{"formula": "MnVO3", "sg": "R-3", "case": "at 6 GPa", "xc": "DFT-PBE", "volume change [%]": -3.754}
{"formula": "tetragonal SnTiPbBaO6", "sg": "P4_2/mmc, tetragonal", "case": "uniaxial [001] strain of -0.8%", "xc": "DFT-PBE", "elastic strain energy [meV per atom]": 0.639, "axial stress under uniaxial loading (tensile positive) [GPa]": -1.713}
{"formula": "CsCl-type CoSi", "sg": "Pm-3m, cubic", "case": "biaxially strained by +1.2% in the (111) plane", "xc": "PET-OMat-S (machine-learned potential)", "lowest ω_opt(Γ) (< 0 if imaginary) [cm^-1]": 238.1}
{"formula": "Ti3CrN", "sg": "Pm-3m", "case": "at 1.5 GPa", "xc": "DFT-PBEsol", "V/N [Å^3/atom]": 13.2}
{"formula": "orthorhombic ordered Si0.5Ge0.5", "sg": "Pmna, orthorhombic", "case": "+3% shear deformation between [100] and [010]", "xc": "B3PW91", "computed minimum vertical band gap [eV]": 1.561}
{"formula": "CeTi", "sg": "R-3m", "xc": "PET-OMat-S (machine-learned potential)", "remark": "without LO-TO splitting", "maximum zone-center phonon frequency (no LO-TO splitting) [cm^-1]": 139}
{"formula": "Sb2SeTe2", "case": "sheet", "xc": "DFT (LDA)", "electron effective mass m* [m_e]": 0.10}
{"formula": "tetragonal CuNaB2Te4", "sg": "I422, tetragonal", "xc": "DFT-PBEsol", "V/N [Å^3/atom]": 21.3}
{"formula": "cubic TiH2", "sg": "Fm-3m, cubic", "case": "at the lattice parameters of ZrH2", "xc": "PET-OMat-S (machine-learned potential)", "longitudinal sound velocity vl (polycrystalline) [km s⁻¹]": 4.923, "isotropic aggregate VS [km s⁻¹]": 2.517, "Debye temperature (elastic) [K]": 399.8}
{"formula": "trigonal ordered GaTe0.5Se0.5", "sg": "P3m1, trigonal", "xc": "PET-OMAD-S+D3(BJ) (machine-learned potential)", "remark": "without LO-TO splitting", "maximum zone-center phonon frequency (no LO-TO splitting) [cm^-1]": 294}
{"formula": "tetragonal SnHfPb3O7", "sg": "I4mm, tetragonal", "xc": "MACE-MPA-0 (machine-learned potential)", "V/N [Å^3/atom]": 15.3}
{"formula": "Sr2TiFeO6", "sg": "P4/mmm", "xc": "HSEsol", "largest atomic spin magnetic moment [Bohr magnetons]": 3.388}
{"formula": "ZrHf2S3Se3", "case": "sheet", "xc": "DFT-PBE", "electron affinity [eV]": 5.07}
{"formula": "InSbTe3", "case": "sheet", "xc": "DFT (LDA)", "computed minimum vertical band gap [eV]": 0.990}
{"formula": "orthorhombic SnHfO4", "sg": "Cmmm, orthorhombic", "case": "at the lattice parameters of HfGeO4", "xc": "PET-OMAD-S (machine-learned potential)", "lowest ω_opt(Γ) (< 0 if imaginary) [cm^-1]": -162.1}
{"formula": "4H-BaMnO3", "sg": "P63/mmc", "case": "+1.5% biaxial strain in the (11-20) plane", "xc": "DFT-PBEsol", "remark": "not the ground state", "(11-20) out-of-plane strain [%]": -0.896}
{"formula": "orthorhombic NbVO4", "sg": "Pmmm, orthorhombic", "case": "biaxially strained by +1.5% in the (001) plane", "xc": "SevenNet-l3i5 (machine-learned potential)", "V/N [Å^3/atom]": 11.9}
{"formula": "tetragonal PbCdPtFe", "sg": "P4mm, tetragonal", "xc": "WC", "net magnetization [μ_B/atom]": 0.67}
{"formula": "hexagonal MoRuP", "sg": "P-62m, hexagonal", "xc": "DFT-PBEsol", "mass density [g/cm^3]": 9.417, "nearest-neighbor distance averaged over all atoms [Å]": 2.404, "unit-cell edge length a [Å]": 7.067, "c-axis lattice parameter [Å]": 2.788, "⟨d⟩ from the Ru site to its 11 NNs [Å]": 2.700}
{"formula": "Cd3Zn3S5Se", "sg": "P3m1", "xc": "MACE-MPA-0 (machine-learned potential)", "lowest ω_opt(Γ) (< 0 if imaginary) [cm^-1]": 25.98}
{"formula": "rhombohedral Sc2O3", "sg": "R3m, rhombohedral", "case": "at a pressure of 4 GPa", "xc": "DFT-r2SCAN", "enthalpy with the R-3c phase taken as zero [meV per atom]": 126.7}
{"formula": "trigonal ordered MoS0.25Te1.75", "sg": "P3m1, trigonal", "case": "+0.75% shear deformation between [1-100] and [11-20]", "xc": "rev-vdW-DF2", "nearest-neighbor distance averaged over all atoms [Å]": 2.679, "shortest Te–neighbor distance in the first coordination shell [Å]": 2.718, "distance from Te to its farthest first-shell neighbor [Å]": 2.742}
{"formula": "hexagonal Hf3Sb2S3", "sg": "P-62m, hexagonal", "xc": "DFT-PBE", "V/N [Å^3/atom]": 23.1}
{"formula": "trigonal VGe2Sb", "sg": "P3m1, trigonal", "case": "at a pressure of 4 GPa", "xc": "rev-vdW-DF2", "V/N [Å^3/atom]": 21.3}